First-principles data

Q: What does r2SCAN+rVV10 give for a SrTiO₃/CaHfO₃ superlattice (perovskite structure, (110) orientation) (alternating 1 and 1 cation planes, zero stress) (remark: not checked against measurements)?
A: The energy measured from the phase-separated perovskites 0.5 SrTiO₃ + 0.5 CaHfO₃ is 106.9 meV per formula unit.